[ωB97M-V/C-PCM//B3LYP-D4] oxidative attack of the ClO⁻ ion in water on the Si–Si bond of SiHF-Si at a (100)-type edge of the hydrogen-terminated Si10 cage model of silicon, alternative to the lowest reaction path found, via single-step oxidation, 3 extra explicit waters, c(etchant) = 1 mol/L (remark: this method missed its lab check; only the oxidant's O transfer was searched, and its Cl transfer may be much faster): activation free energy at 25 °C (largest rise from the reactants or any earlier minimum) = 36.2 kJ mol⁻¹
[ωB97M-V/SMD//B3LYP-D4] Al-P bond breaking by OH⁻(aq) in AlP modeled as an AlCl2(H2O)-PH2 cluster, hydrolytic pathway, 1 M etchant, 3 added explicit waters (remark: this method missed its lab check; a lower path may exist; the metal has fewer neighbors than in many solids, so may react far more easily than its film; the metal may hold too few waters; ωB97M-V's barriers on metals are below measured ones): activation free energy at 25 °C (largest rise from the reactants or any earlier minimum) = 46.1 kJ mol⁻¹, log10 of the Eyring rate constant per bond (s⁻¹) at 25 °C and 1 M etchant = 4.7
[DLPNO-CCSD(T)/CBS//B3LYP-D4 plus ωB97M-V/SMD solvation] Si-Si bond cleavage in SiH(SiH3)2-SiH3 (a cluster model of silicon) by F⁻ in aqueous solution, no extra explicit H2O, [etchant] = 1 M, associative mechanism (remark: this method missed its lab check; rough, as its top isn't a saddle; with so few waters the barrier may be far off): activation free energy at 25 °C (largest rise from the reactants or any earlier minimum) = 61.8 kJ mol⁻¹, log10 of the Eyring rate constant per bond (s⁻¹) at 25 °C and 1 M etchant = 2.0
[LC-ωPBE-D3(BJ)/SMD//B3LYP-D4] the aqueous cleavage of the Si-Ge bond of Si(OH)F2-GeH3 (a cluster model of SiGe) by water, 3 further explicit waters, in pure water, associative path (remark: this method missed its lab check; ωB97M-V's barriers for Ge and SiGe are far above those from measured etch rates): activation free energy at 25 °C (largest rise from the reactants or any earlier minimum) = 87.7 kJ mol⁻¹, log10 of the Eyring rate constant per bond (s⁻¹) in pure water at 25 °C = -2.6
[ωB97M-V/C-PCM//B3LYP-D4] the aqueous oxidation of the Si-Si bond of SiF2-Si on an edge of a ten-atom cage cut from silicon and capped with H, as on a (100) face (a cluster model of silicon) by H2O2 with NH3, 3 further explicit waters, etchant at 1 mol/L, its parts already together, an alternative to the lowest path found, multistep oxidation (remark: this method missed its lab check): activation free energy at 25 °C (largest rise from the reactants or any earlier minimum) = 45.4 kJ mol⁻¹
[ωB97M-V/SMD//B3LYP-D4] the aqueous cleavage of the Ge-O bond of Ge(OGeH3)(OH)2-OGeH3 (a cluster model of GeO2) by acid hydrolysis with H3O⁺, 3 further explicit waters, etchant at 1 mol/L, an alternative to the lowest path found, associative path (remark: this method missed its lab check; probably too high, as the hydronium must stay beside the bond): activation free energy at 25 °C (largest rise from the reactants or any earlier minimum) = 49.9 kJ mol⁻¹
[r2SCAN-D4/SMD//B3LYP-D4] Si-C bond rupture in the Si(OH)3-CH2F model cluster by acid hydrolysis with H3O⁺(aq), representing a pristine or plasma-processed low-k film, plus 3 explicit H2O, etchant conc. 1 M, proceeding associatively (remark: this method missed its lab check; probably too high, as the hydronium must stay beside the bond): activation free energy at 25 °C (largest rise from the reactants or any earlier minimum) = 176.3 kJ mol⁻¹, log10 of the Eyring rate constant per bond (s⁻¹) at 25 °C and 1 M etchant = -18.1
[PBE0-D3(BJ)/SMD//B3LYP-D4] wet-etch reaction in which liquid water breaks the Ge-Ge bond of germanium modeled as a GeH2(GeH3)-GeH3 cluster, cluster-continuum, 1 added explicit waters, pure H2O, direct pathway without adduct intermediate (remark: this method missed its lab check; a lower path may exist; ωB97M-V's barriers for Ge and SiGe are far above those from measured etch rates): activation free energy at 25 °C (largest rise from the reactants or any earlier minimum) = 186.7 kJ mol⁻¹, log10 of the Eyring rate constant per bond (s⁻¹) in pure water at 25 °C = -19.9
[ωB97M-V/C-PCM//B3LYP-D4] aqueous cleavage of the Ge-Si bond of GeH2-Si on an edge of a ten-atom cage cut from silicon and capped with H, as on a (100) face, with Si elsewhere (a cluster model of SiGe) by F⁻, direct mechanism with no adduct intermediate, 3 additional explicit waters, etchant concentration 1 mol/L (remark: this method missed its lab check; ωB97M-V's barriers for Ge and SiGe are far above those from measured etch rates): activation free energy at 25 °C (largest rise from the reactants or any earlier minimum) = 157.0 kJ mol⁻¹, log10 of the Eyring rate constant per bond (s⁻¹) at 25 °C and 1 M etchant = -14.7
[LC-ωPBE-D3(BJ)/SMD//B3LYP-D4] aqueous oxidation of the Ge-Ge bond of Ge(OGeH3)2(GeH3)-GeH3 (a cluster model of germanium under its native oxide) by H2O2, stepwise oxidation mechanism, 3 additional explicit waters, etchant concentration 1 mol/L (remark: this method missed its lab check; ωB97M-V's barriers for Ge and SiGe are far above those from measured etch rates): activation free energy at 25 °C (largest rise from the reactants or any earlier minimum) = 150.6 kJ mol⁻¹, log10 of the Eyring rate constant per bond (s⁻¹) at 25 °C and 1 M etchant = -13.6
[ωB97M-V/SMD//B3LYP-D4] aqueous-phase Si-N cleavage by HF + HCl in Si(NH2)(OH)2-NHSiH3 (SiN cluster model), 3 extra explicit H2O, [preassociated etchant] = 1 M, associative mechanism (remark: this method missed its lab check; probably overstates the barrier, as another protonated group would leave first; rough, as its top isn't a saddle; ωB97M-V's Si-N barriers are far below those from measured etch rates): activation free energy at 25 °C (largest rise from the reactants or any earlier minimum) = 24.7 kJ mol⁻¹, log10(k_Eyring/s⁻¹) per bond at 25 °C with 1 mol/L pre-associated etchant = 8.5
[ωB97M-V/C-PCM//B3LYP-D4] aqueous cleavage of the Si-C bond of SiF3-CH2SiH3 (a cluster model of SiC or SiCO) by F⁻ with NH4⁺, 3 extra explicit H2O, [preassociated etchant] = 1 M, associative mechanism (remark: this method missed its lab check): overall free-energy barrier ΔG‡ (25 °C, largest climb from the reactants or any earlier minimum, even an off-pathway one) = 122.1 kJ mol⁻¹, log10(k_Eyring/s⁻¹) per bond at 25 °C with 1 mol/L pre-associated etchant = -8.6
[PBE0-D3(BJ)/SMD//B3LYP-D4] the aqueous cleavage of the Si-H bond of Si(SiH3)2(OH)-H (a cluster model of silicon) by water (helped by H3PO4), 3 further explicit waters, etchant at 1 mol/L, associative path (remark: this method missed its lab check): activation free energy at 25 °C (largest rise from the reactants or any earlier minimum) = 97.9 kJ mol⁻¹, log10 of the Eyring rate constant per bond (s⁻¹) at 25 °C and 1 M etchant = -4.4
[ωB97M-V/SMD//B3LYP-D4] Si(OH)2F-GeH3 + HO2⁻ reaction in aqueous solution (Si–Ge bond oxidation, SiGe cluster model), stepwise oxidation mechanism, 3 additional explicit waters, etchant concentration 1 mol/L (remark: this method missed its lab check; the vibrations don't confirm a saddle; ωB97M-V's barriers for Ge and SiGe are far above those from measured etch rates): activation free energy at 25 °C (largest rise from the reactants or any earlier minimum) = 32.7 kJ mol⁻¹, log10 of the Eyring rate constant per bond (s⁻¹) at 25 °C and 1 M etchant = 7.1
[PBE0-D3(BJ)/SMD//B3LYP-D4] aqueous-phase Si-N cleavage by HF + H3PO4 in Si(NHSiH3)(OH)2-NHSiH3 (SiN cluster model), 3 more waters included explicitly, 1 mol dm⁻³ etchant with its components already associated, proceeds associatively, not by the lowest path found (remark: this method missed its lab check; ωB97M-V's Si-N barriers are far below those from measured etch rates): activation free energy at 25 °C (largest rise from the reactants or any earlier minimum) = 43.3 kJ mol⁻¹
[ωB97M-V/C-PCM//B3LYP-D4] NH3-promoted aqueous-phase hydrolysis of the Si-Ge linkage in the SiH(GeH3)(OH)-GeH3 cluster representing SiGe, plus 3 explicit H2O, etchant conc. 1 M, proceeding associatively (remark: this method missed its lab check; ωB97M-V's barriers for Ge and SiGe are far above those from measured etch rates): activation free energy at 25 °C (largest rise from the reactants or any earlier minimum) = 47.9 kJ mol⁻¹, log10 of the Eyring rate constant per bond (s⁻¹) at 25 °C and 1 M etchant = 4.4